Sc3Cu4Si2 (P-62m) by r2SCAN+SOC -> average volume per atom 15.4 Å3/atom